Computed values

ωB97M-V/SMD//B3LYP-D4 predicts that Ta–N bond cleavage in TaO(OH)<sub>2</sub>-NHTaO(OH)<sub>2</sub> (a cluster model of an oxidized tantalum nitride surface) by OH⁻ in aqueous solution (3 additional explicit water molecules, 1 M etchant, hydrolysis) (remark: this method missed its lab check; includes the metal's uptake of water; the metal may hold too few waters; forms with a further bridge, which can be much lower, were left out) has an electronic energy of the reactant complex relative to the separated reactants of -260.1 kJ/mol, an electronic energy of the transition state relative to the separated reactants (Ta-N breaks) of -212.8 kJ/mol and an electronic energy of the product complex relative to the separated reactants of -247.9 kJ/mol. ωB97M-V/SMD//B3LYP-D4 gives Si–Ge scission by OH⁻(aq) in SiGe underneath its native oxide (cluster model: Si(OSiH<sub>3</sub>)<sub>3</sub>-GeH<sub>3</sub>) (3 additional explicit water molecules, 1 M etchant, associative mechanism) (remark: this method missed its lab check) an electronic energy of the reactant complex relative to the separated reactants of -30.2 kJ/mol, an electronic energy of the first transition state relative to the separated reactants (Si-O forms) of -35.1 kJ/mol, an electronic energy of the first intermediate relative to the separated reactants (adduct) of -88.3 kJ/mol, an electronic energy of the second transition state relative to the separated reactants (Si-Ge breaks) of -73.9 kJ/mol, an electronic energy of the second intermediate relative to the separated reactants (with the bond broken and a new group on the center) of -115.3 kJ/mol and an electronic energy of the third transition state relative to the separated reactants (H transfer) of -87.9 kJ/mol. ωB97M-V/SMD//B3LYP-D4 predicts that the aqueous cleavage of the Si-Cl bond of Si(SiH3)3-Cl (a cluster model of silicon after a halogen's etch) by OH⁻ (3 further explicit waters, etchant at 1 mol/L, direct path with no adduct) (remark: this method missed its lab check) has an electronic energy of the reactant complex relative to the separated reactants of -27.2 kJ/mol, an electronic energy of the transition state relative to the separated reactants (Si-O forms, Si-Cl breaks and 2 H transfers) of -24.9 kJ/mol and an electronic energy of the product complex relative to the separated reactants of -141.1 kJ/mol. ωB97M-V/SMD//B3LYP-D4 gives the aqueous cleavage of the Sn-O bond of Sn(OH)3-OSn(OH)3 (a cluster model of SnO2) by HF (3 further explicit waters, etchant at 1 mol/L, a path on which the metal first binds the new group) (remark: this method missed its lab check; includes the metal's uptake of water; the metal may hold too few waters; forms with a further bridge, which can be much lower, were left out) an electronic energy of the reactant complex relative to the separated reactants of -144.7 kJ/mol, an electronic energy of the first transition state relative to the separated reactants (Sn-F forms and 2 H transfers) of -125.2 kJ/mol, an electronic energy of the intermediate relative to the separated reactants (with the bond whole and a new group other than water on the metal) of -190.7 kJ/mol, an electronic energy of the second transition state relative to the separated reactants (Sn-O breaks) of -144.0 kJ/mol and an electronic energy of the product complex relative to the separated reactants of -159.8 kJ/mol. ωB97M-V/SMD//B3LYP-D4 predicts that the reaction of SiH<sub>3</sub>-Cl with aqueous H<sub>3</sub>O⁺ that breaks the Si-Cl bond by acid hydrolysis (3 additional explicit water molecules, 1 M etchant, associative mechanism) (remark: this method missed its lab check; probably too high, as the hydronium must stay beside the bond) has an electronic energy of the reactant complex relative to the separated reactants of -16.4 kJ/mol, an electronic energy of the intermediate relative to the separated reactants (adduct) of -14.2 kJ/mol, an electronic energy of the second transition state relative to the separated reactants (Si-Cl breaks and H transfer) of 8.1 kJ/mol and an electronic energy of the product complex relative to the separated reactants of -10.2 kJ/mol. ωB97M-V/SMD//B3LYP-D4 predicts that the aqueous cleavage of the Si-F bond of Si(OH)3-F by water (helped by F⁻) (3 additional explicit water molecules, 1 M etchant, associative mechanism) (remark: this method missed its lab check) has an electronic energy of the reactant complex relative to the separated reactants of -68.3 kJ/mol, an electronic energy of the first transition state relative to the separated reactants (Si-O forms) of -40.4 kJ/mol, an electronic energy of the first intermediate relative to the separated reactants (adduct) of -47.2 kJ/mol, an electronic energy of the second intermediate relative to the separated reactants (adduct) of -38.2 kJ/mol, an electronic energy of the third transition state relative to the separated reactants (Si-F breaks and H transfer) of -11.2 kJ/mol and an electronic energy of the product complex relative to the separated reactants of -45.1 kJ/mol. ωB97M-V/SMD//B3LYP-D4 gives the aqueous cleavage of the Si-O bond of SiF3-OSi(OH)3 (a cluster model of SiO2) by acid hydrolysis with H3O⁺ (3 further explicit waters, etchant at 1 mol/L, associative path) (remark: this method missed its lab check; probably too high, as the hydronium must stay beside the bond) an electronic energy of the reactant complex relative to the separated reactants of -38.2 kJ/mol, an electronic energy of the first transition state relative to the separated reactants (Si-O forms) of -29.3 kJ/mol, an electronic energy of the first intermediate relative to the separated reactants (adduct) of -36.5 kJ/mol, an electronic energy of the second transition state relative to the separated reactants (2 H transfers) of -12.0 kJ/mol, an electronic energy of the second intermediate relative to the separated reactants (adduct) of -32.8 kJ/mol and an electronic energy of the third transition state relative to the separated reactants (H transfer) of -6.9 kJ/mol. ωB97M-V/SMD//B3LYP-D4 predicts that the H<sub>3</sub>O⁺-promoted hydrolysis of the Si–N bond of the Si3N4 model cluster Si(OH)<sub>3</sub>-NH<sub>2</sub> in water (3 additional explicit water molecules, 1 M etchant, associative mechanism) (remark: this method missed its lab check) has an electronic energy of the reactant complex relative to the separated reactants of -83.9 kJ/mol, an electronic energy of the first transition state relative to the separated reactants (Si-O forms) of -81.5 kJ/mol, an electronic energy of the first intermediate relative to the separated reactants (adduct) of -97.2 kJ/mol, an electronic energy of the second transition state relative to the separated reactants (H transfer) of -79.2 kJ/mol, an electronic energy of the second intermediate relative to the separated reactants (adduct) of -81.5 kJ/mol and an electronic energy of the third transition state relative to the separated reactants (Si-N breaks) of -63.4 kJ/mol. ωB97M-V/SMD//B3LYP-D4 gives H3PO4-mediated Nb–O bond scission in the Nb2O5 model cluster NbO(OH)2-ONbO(OH)2 in water (3 additional explicit water molecules, 1 M etchant, pathway in which the metal first binds the incoming group) (remark: this method missed its lab check; includes the metal's uptake of water; the metal may hold too few waters; forms with a further bridge, which can be much lower, were left out) an electronic energy of the reactant complex relative to the separated reactants of -69.5 kJ/mol, an electronic energy of the first transition state relative to the separated reactants (Nb-O forms) of -60.9 kJ/mol, an electronic energy of the first intermediate relative to the separated reactants (with the bond whole and a new group other than water on the metal) of -92.0 kJ/mol, an electronic energy of the second transition state relative to the separated reactants (H transfer) of -90.3 kJ/mol, an electronic energy of the second intermediate relative to the separated reactants (with the bond whole and a new group other than water on the metal) of -127.0 kJ/mol and an electronic energy of the third transition state relative to the separated reactants (2 H transfers) of -106.6 kJ/mol. ωB97M-V/SMD//B3LYP-D4 predicts that hydrolytic cleavage of the silicon–nitrogen bond of the SiBN model compound Si(OH)<sub>3</sub>-NHBH<sub>2</sub> facilitated by aqueous H<sub>3</sub>PO<sub>4</sub> (microsolvated by 3 additional H2O, c(etchant) = 1 mol/L, direct path without an adduct) (remark: this method missed its lab check) has an electronic energy of the reactant complex relative to the separated reactants of -46.5 kJ/mol, an electronic energy of the transition state relative to the separated reactants (Si-O forms and Si-N breaks) of 26.7 kJ/mol and an electronic energy of the product complex relative to the separated reactants of -77.8 kJ/mol. ωB97M-V/SMD//B3LYP-D4 predicts that aqueous-phase Si–N bond breaking by HF in silicon nitride modeled by the SiF<sub>3</sub>-NH<sub>2</sub> cluster (3 additional explicit water molecules, 1 M etchant, associative mechanism) (remark: this method missed its lab check) has an electronic energy of the reactant complex relative to the separated reactants of -22.2 kJ/mol, an electronic energy of the first transition state relative to the separated reactants (Si-F forms and 2 H transfers) of -21.7 kJ/mol, an electronic energy of the first intermediate relative to the separated reactants (adduct) of -70.2 kJ/mol, an electronic energy of the second transition state relative to the separated reactants (H transfer) of -68.5 kJ/mol, an electronic energy of the second intermediate relative to the separated reactants (adduct) of -114.9 kJ/mol and an electronic energy of the third transition state relative to the separated reactants (Si-O forms) of -106.7 kJ/mol. ωB97M-V/SMD//B3LYP-D4 predicts that the oxidation in water of the germanium–hydrogen bond of GeH(GeH<sub>3</sub>)<sub>2</sub>-H, a cluster representing germanium, by H<sub>2</sub>SO<sub>5</sub> (one-step oxidation by 1 molar preassociated etchant with 3 added explicit waters) (remark: this method missed its lab check) has an electronic energy of the reactant complex relative to the separated reactants of -20.2 kJ/mol and an electronic energy of the product complex relative to the separated reactants of -428.9 kJ/mol. ωB97M-V/SMD//B3LYP-D4 predicts that the aqueous cleavage of the Si-O bond of Si(OH)3-OAl(OH)3⁻ (a cluster model of a silicate of Al) by HF (3 additional explicit water molecules, 1 M etchant, associative mechanism) (remark: this method missed its lab check; includes the metal's uptake of water; the metal may hold too few waters; forms with a further bridge, which can be much lower, were left out) has an electronic energy of the reactant complex relative to the separated reactants of -79.9 kJ/mol, an electronic energy of the first transition state relative to the separated reactants (Si-F forms) of -36.8 kJ/mol, an electronic energy of the first intermediate relative to the separated reactants (adduct) of -45.6 kJ/mol, an electronic energy of the second transition state relative to the separated reactants (2 H transfers) of -11.7 kJ/mol, an electronic energy of the second intermediate relative to the separated reactants (adduct) of -61.1 kJ/mol and an electronic energy of the third transition state relative to the separated reactants (Si-O breaks) of -50.0 kJ/mol. ωB97M-V/SMD//B3LYP-D4 gives aqueous Si–N bond cleavage in Si(NHSiH<sub>3</sub>)(NH<sub>2</sub>)<sub>2</sub>-NHSiH<sub>3</sub> (Si3N4 cluster model) by H2O with the assistance of H<sub>3</sub>PO<sub>4</sub> (3 additional explicit water molecules, 1 M etchant, associative mechanism) (remark: this method missed its lab check) an electronic energy of the reactant complex relative to the separated reactants of -78.7 kJ/mol, an electronic energy of the first transition state relative to the separated reactants (Si-O forms) of -57.8 kJ/mol, an electronic energy of the first intermediate relative to the separated reactants (adduct) of -83.2 kJ/mol, an electronic energy of the second transition state relative to the separated reactants (H transfer) of -67.3 kJ/mol, an electronic energy of the second intermediate relative to the separated reactants (adduct) of -75.8 kJ/mol and an electronic energy of the third transition state relative to the separated reactants (2 H transfers) of -70.9 kJ/mol. ωB97M-V/SMD//B3LYP-D4 gives hydrolytic cleavage of the silicon–oxygen bond of the SiO<sub>2</sub> model compound Si(OSiH<sub>3</sub>)<sub>3</sub>-OH facilitated by aqueous H<sub>3</sub>PO<sub>4</sub> (3 additional explicit water molecules, 1 M etchant, associative mechanism) (remark: this method missed its lab check) an electronic energy of the reactant complex relative to the separated reactants of -48.6 kJ/mol, an electronic energy of the first transition state relative to the separated reactants (Si-O forms and 2 H transfers) of 12.0 kJ/mol, an electronic energy of the intermediate relative to the separated reactants (adduct) of -13.0 kJ/mol, an electronic energy of the second transition state relative to the separated reactants (Si-O breaks) of -10.0 kJ/mol and an electronic energy of the product complex relative to the separated reactants of -46.9 kJ/mol. ωB97M-V/SMD//B3LYP-D4 predicts that the aqueous cleavage of the Si-O bond of Si(OSiH3)2(SiH3)-OSiH3 (a cluster model of silicon's native oxide) by HF (3 additional explicit water molecules, 1 M etchant, associative mechanism) (remark: this method missed its lab check) has an electronic energy of the reactant complex relative to the separated reactants of -20.4 kJ/mol, an electronic energy of the first transition state relative to the separated reactants (Si-F forms and 2 H transfers) of -6.8 kJ/mol, an electronic energy of the intermediate relative to the separated reactants (adduct) of -15.9 kJ/mol, an electronic energy of the second transition state relative to the separated reactants (Si-O breaks and H transfer) of -12.7 kJ/mol and an electronic energy of the product complex relative to the separated reactants of -36.6 kJ/mol. ωB97M-V/SMD//B3LYP-D4 gives acid hydrolysis of the Hf–O bond in the HfO<sub>2</sub> cluster model Hf(OH)<sub>3</sub>-OHf(OH)<sub>3</sub> by aqueous H<sub>3</sub>O⁺ (3 additional explicit water molecules, 1 M etchant, hydrolysis) (remark: this method missed its lab check; includes the metal's uptake of water; the metal may hold too few waters; forms with a further bridge, which can be much lower, were left out) an electronic energy of the reactant complex relative to the separated reactants of -208.0 kJ/mol, an electronic energy of the transition state relative to the separated reactants (Hf-O breaks) of -146.8 kJ/mol and an electronic energy of the product complex relative to the separated reactants of -160.5 kJ/mol. ωB97M-V/SMD//B3LYP-D4 gives acid hydrolysis of the Si–O bond in the SiO<sub>2</sub> cluster model Si(OH)<sub>3</sub>-OSi(OH)<sub>3</sub> by aqueous H<sub>3</sub>O⁺ (no further explicit waters, etchant at 1 mol/L, associative path) (remark: this method missed its lab check; with so few waters the separated reactants lie too high, so the etchant seems too reactive) an electronic energy of the reactant complex relative to the separated reactants of -55.4 kJ/mol, an electronic energy of the first transition state relative to the separated reactants (Si-O forms) of 41.6 kJ/mol, an electronic energy of the intermediate relative to the separated reactants (adduct) of 3.9 kJ/mol, an electronic energy of the second transition state relative to the separated reactants (Si-O breaks) of 17.7 kJ/mol and an electronic energy of the product complex relative to the separated reactants of -2.3 kJ/mol. ωB97M-V/SMD//B3LYP-D4 predicts that Si–O bond cleavage in the silicon oxynitride cluster model SiF<sub>3</sub>-OSi(NH<sub>2</sub>)<sub>3</sub> by HF together with H<sub>3</sub>O⁺ in aqueous solution (3 additional explicit water molecules, 1 M preassociated etchant, associative pathway) (remark: this method missed its lab check) has an electronic energy of the reactant complex relative to the separated reactants of -86.1 kJ/mol, an electronic energy of the first transition state relative to the separated reactants (Si-F forms and H transfer) of -89.3 kJ/mol, an electronic energy of the first intermediate relative to the separated reactants (adduct) of -150.1 kJ/mol, an electronic energy of the second transition state relative to the separated reactants (Si-O forms) of -128.1 kJ/mol, an electronic energy of the second intermediate relative to the separated reactants (adduct) of -166.4 kJ/mol and an electronic energy of the third transition state relative to the separated reactants (H transfer) of -137.5 kJ/mol. ωB97M-V/SMD//B3LYP-D4 gives the cleavage of the Ge–O bond by HF in water for the Ge(OH)<sub>3</sub>-OSi(OH)<sub>3</sub> cluster model of oxidized SiGe (3 additional explicit water molecules, 1 M etchant, associative mechanism) (remark: this method missed its lab check) an electronic energy of the reactant complex relative to the separated reactants of -57.5 kJ/mol, an electronic energy of the first transition state relative to the separated reactants (Ge-F forms) of -40.6 kJ/mol, an electronic energy of the first intermediate relative to the separated reactants (adduct) of -65.5 kJ/mol, an electronic energy of the second transition state relative to the separated reactants (H transfer) of -51.0 kJ/mol, an electronic energy of the second intermediate relative to the separated reactants (adduct) of -54.9 kJ/mol and an electronic energy of the third transition state relative to the separated reactants (Ge-O breaks) of -47.3 kJ/mol. ωB97M-V/SMD//B3LYP-D4 predicts that the aqueous reaction Zn(OH)(H<sub>2</sub>O)<sub>2</sub>-OSn(OH)<sub>3</sub> + HCl (Zn-O scission, cluster model of In, Ga, Zn or Sn oxide, e.g. IGZO, ITO) (3 more waters included explicitly, 1 mol dm⁻³ etchant with its components already associated, metal first takes up the new ligand) (remark: this method missed its lab check; includes the metal's uptake of water; the metal may hold too few waters; forms with a further bridge, which can be much lower, were left out) has an electronic energy of the reactant complex relative to the separated reactants of -196.1 kJ/mol, an electronic energy of the first transition state relative to the separated reactants (Zn-Cl forms) of -186.3 kJ/mol, an electronic energy of the intermediate relative to the separated reactants (with the bond whole and a new group other than water on the metal) of -217.7 kJ/mol, an electronic energy of the second transition state relative to the separated reactants (Zn-O breaks) of -198.9 kJ/mol and an electronic energy of the product complex relative to the separated reactants of -214.4 kJ/mol. ωB97M-V/SMD//B3LYP-D4 gives the aqueous cleavage of the Hf-O bond of Hf(OH)3-OZr(OH)3 (a cluster model of doped or mixed HfO2) by acid hydrolysis with H3O⁺ (3 further explicit waters, etchant at 1 mol/L, hydrolysis) (remark: this method missed its lab check; includes the metal's uptake of water; the metal may hold too few waters; forms with a further bridge, which can be much lower, were left out) an electronic energy of the reactant complex relative to the separated reactants of -177.5 kJ/mol, an electronic energy of the transition state relative to the separated reactants (Hf-O breaks) of -123.8 kJ/mol and an electronic energy of the product complex relative to the separated reactants of -152.7 kJ/mol. ωB97M-V/SMD//B3LYP-D4 gives the aqueous cleavage of the Si-Si bond of Si(SiH3)(CH3)(OH)-SiH3 (a cluster model of silicon with carbon) by HF (3 additional explicit water molecules, 1 M etchant, associative mechanism) (remark: this method missed its lab check) an electronic energy of the reactant complex relative to the separated reactants of -31.0 kJ/mol, an electronic energy of the first transition state relative to the separated reactants (Si-F forms and 2 H transfers) of 16.4 kJ/mol, an electronic energy of the intermediate relative to the separated reactants (adduct) of 10.6 kJ/mol, an electronic energy of the second transition state relative to the separated reactants (Si-Si breaks and 2 H transfers) of 30.2 kJ/mol and an electronic energy of the product complex relative to the separated reactants of -150.7 kJ/mol. ωB97M-V/SMD//B3LYP-D4 predicts that the aqueous cleavage of the Hf-O bond of Hf(OH)3-OY(OH)2(H2O) (a cluster model of doped or mixed HfO2) by HF2⁻ (3 further explicit waters, etchant at 1 mol/L, a path on which the metal first binds the new group) (remark: this method missed its lab check; includes the metal's uptake of water; the metal may hold too few waters; forms with a further bridge, which can be much lower, were left out) has an electronic energy of the reactant complex relative to the separated reactants of -192.6 kJ/mol, an electronic energy of the first transition state relative to the separated reactants (Hf-F forms) of -174.3 kJ/mol, an electronic energy of the first intermediate relative to the separated reactants (with the bond whole and a new group other than water on the metal) of -240.6 kJ/mol, an electronic energy of the second transition state relative to the separated reactants (H transfer) of -192.1 kJ/mol, an electronic energy of the second intermediate relative to the separated reactants (with the bond whole and a new group other than water on the metal) of -205.7 kJ/mol and an electronic energy of the product complex relative to the separated reactants of -229.7 kJ/mol. ωB97M-V/SMD//B3LYP-D4 gives the aqueous oxidation of the Si-H bond of Si(OSiH3)3-H (a cluster model of silicon's native oxide) by H2O2 with HCl (3 extra explicit H2O, preassociated etchant at 1 mol/L, multistep oxidation) (remark: this method missed its lab check) an electronic energy of the reactant complex relative to the separated reactants of -25.2 kJ/mol, an electronic energy of the first transition state relative to the separated reactants (Si-O forms and H transfer) of 26.5 kJ/mol, an electronic energy of the intermediate relative to the separated reactants (adduct) of 24.6 kJ/mol, an electronic energy of the second transition state relative to the separated reactants (H-O forms, Si-H breaks and O-O breaks) of 65.5 kJ/mol and an electronic energy of the product complex relative to the separated reactants of -503.5 kJ/mol. ωB97M-V/SMD//B3LYP-D4 gives the cleavage by aqueous OH⁻ of the P–O bond in the PSG cluster model PO(OH)<sub>2</sub>-OSi(OH)<sub>3</sub> (microsolvated by 3 additional H2O, c(etchant) = 1 mol/L, direct path without an adduct) (remark: this method missed its lab check) an electronic energy of the reactant complex relative to the separated reactants of -179.7 kJ/mol, an electronic energy of the transition state relative to the separated reactants (P-O forms, P-O breaks and H transfer) of -43.1 kJ/mol and an electronic energy of the product complex relative to the separated reactants of -177.2 kJ/mol. ωB97M-V/SMD//B3LYP-D4 predicts that the Si-N cleavage reaction in silicon nitride wet etching by aqueous NH<sub>2</sub>O⁻ (model cluster Si(NHSiH<sub>3</sub>)<sub>2</sub>F-NHSiH<sub>3</sub>) (3 additional explicit water molecules, 1 M etchant, associative mechanism) (remark: this method missed its lab check) has an electronic energy of the reactant complex relative to the separated reactants of -38.8 kJ/mol, an electronic energy of the first intermediate relative to the separated reactants (adduct) of -103.2 kJ/mol, an electronic energy of the second transition state relative to the separated reactants (H transfer) of -45.4 kJ/mol, an electronic energy of the second intermediate relative to the separated reactants (adduct) of -50.7 kJ/mol, an electronic energy of the third transition state relative to the separated reactants (Si-N breaks) of -29.3 kJ/mol and an electronic energy of the product complex relative to the separated reactants of -128.5 kJ/mol. ωB97M-V/SMD//B3LYP-D4 gives Si–Ge bond oxidation by aqueous HO<sub>2</sub>⁻ in the Si(OSiH<sub>3</sub>)<sub>3</sub>-GeH<sub>3</sub> cluster model of native-oxide-covered SiGe (3 more waters included explicitly, 1 mol dm⁻³ etchant, oxidation proceeds stepwise) (remark: this method missed its lab check) an electronic energy of the reactant complex relative to the separated reactants of -30.3 kJ/mol, an electronic energy of the intermediate relative to the separated reactants (adduct) of -84.6 kJ/mol, an electronic energy of the second transition state relative to the separated reactants (Ge-O forms, Si-Ge breaks, O-O breaks and H transfer) of -37.2 kJ/mol and an electronic energy of the product complex relative to the separated reactants of -542.2 kJ/mol. ωB97M-V/SMD//B3LYP-D4 predicts that the SiON wet-etch step in which HF<sub>2</sub>⁻ cleaves the Si-O bond of the model cluster Si(NHSiH<sub>3</sub>)<sub>2</sub>(OH)-OSiH<sub>3</sub> in water (3 additional explicit water molecules, 1 M etchant, associative mechanism) (remark: this method missed its lab check) has an electronic energy of the reactant complex relative to the separated reactants of -49.6 kJ/mol, an electronic energy of the first transition state relative to the separated reactants (Si-F forms) of -30.4 kJ/mol, an electronic energy of the intermediate relative to the separated reactants (adduct) of -53.2 kJ/mol, an electronic energy of the second transition state relative to the separated reactants (Si-O breaks and H transfer) of -31.8 kJ/mol and an electronic energy of the product complex relative to the separated reactants of -75.7 kJ/mol. ωB97M-V/SMD//B3LYP-D4 predicts that the aqueous cleavage of the Hf-O bond of Hf(OH)3-OTi(OH)3 (a cluster model of doped or mixed HfO2) by H3PO4 (extra explicit waters: 3, etchant: 1 M, path: new group binds to the metal first) (remark: this method missed its lab check; includes the metal's uptake of water; the metal may hold too few waters; forms with a further bridge, which can be much lower, were left out) has an electronic energy of the reactant complex relative to the separated reactants of -169.1 kJ/mol, an electronic energy of the first transition state relative to the separated reactants (Hf-O forms) of -123.0 kJ/mol, an electronic energy of the first intermediate relative to the separated reactants (with the bond whole and a new group other than water on the metal) of -191.8 kJ/mol, an electronic energy of the second transition state relative to the separated reactants (2 H transfers) of -135.5 kJ/mol, an electronic energy of the second intermediate relative to the separated reactants (with the bond whole and a new group other than water on the metal) of -172.7 kJ/mol and an electronic energy of the third transition state relative to the separated reactants (Hf-O breaks) of -110.2 kJ/mol. ωB97M-V/SMD//B3LYP-D4 gives the aqueous cleavage of the Si-N bond of Si(SiH3)(NH2)2-NHSiH3 (a cluster model of silicon-rich nitride) by HF2⁻ (3 additional explicit water molecules, 1 M etchant, associative mechanism) (remark: this method missed its lab check) an electronic energy of the reactant complex relative to the separated reactants of -46.9 kJ/mol, an electronic energy of the first transition state relative to the separated reactants (Si-F forms) of -45.1 kJ/mol, an electronic energy of the first intermediate relative to the separated reactants (adduct) of -111.9 kJ/mol, an electronic energy of the second transition state relative to the separated reactants (Si-F forms) of -50.6 kJ/mol, an electronic energy of the second intermediate relative to the separated reactants (adduct) of -85.7 kJ/mol and an electronic energy of the third transition state relative to the separated reactants (H transfer) of -54.4 kJ/mol. ωB97M-V/SMD//B3LYP-D4 predicts that the aqueous-phase reaction in which peroxyacetic acid oxidizes the Ge-Ge bond of the germanium model cluster GeH<sub>2</sub>(GeH<sub>3</sub>)-GeH<sub>3</sub> (oxidation by a one-step mechanism, 1 mol dm⁻³ etchant, 3 explicit water molecules added) (remark: this method missed its lab check) has an electronic energy of the reactant complex relative to the separated reactants of -33.4 kJ/mol and an electronic energy of the product complex relative to the separated reactants of -393.7 kJ/mol.